ordered Ga0.5Al0.5N (space group P3m1) (-1.5% uniaxial strain along [1-100]) was studied in MACE-MPA-0 (machine-learned potential) (remark: without LO-TO splitting), where its maximum zone-center phonon frequency (no LO-TO splitting) equals 703 cm⁻¹.
Within LDA, lead selenide (space group Cmcm) (+2.4% uniaxial strain along [100]) (remark: without LO-TO splitting) is found to have a maximum zone-center phonon frequency (no LO-TO splitting) of 148 cm⁻¹.
Within PET-OMat-S (machine-learned potential), RuRhCo2 (space group P3m1) (remark: without LO-TO splitting) is found to have a maximum zone-center phonon frequency (no LO-TO splitting) of 272 cm⁻¹.
LiIO3 (space group P63) (-2% biaxial strain in the (0001) plane) was studied in PBE (remark: without LO-TO splitting), where its maximum zone-center phonon frequency (no LO-TO splitting) equals 771 cm⁻¹. When unstrained LiIO3 (P63) is measured, the highest zone-centre phonon is 848 cm⁻¹ (single crystal, E1 polar mode, Raman).
Within PBE, Al3NP2 (space group P3m1) (+1.5% biaxial strain in the (0001) plane) (remark: without LO-TO splitting) is found to have a maximum zone-center phonon frequency (no LO-TO splitting) of 656 cm⁻¹.
ScAlO3 (space group R-3c) was studied in SevenNet-l3i5 (machine-learned potential) (remark: without LO-TO splitting), where its maximum zone-center phonon frequency (no LO-TO splitting) equals 722 cm⁻¹.
BaGa2H2 (space group P-3m1) was studied in r²SCAN (remark: without LO-TO splitting), where its maximum zone-center phonon frequency (no LO-TO splitting) equals 1478 cm⁻¹.
Within rigid-ion Morse (force field), ordered Ge0.25Si0.75O2 (space group C2/m) (-2.4% biaxial strain in the (001) plane) (remark: without LO-TO splitting) is found to have a maximum zone-center phonon frequency (no LO-TO splitting) of 1058 cm⁻¹.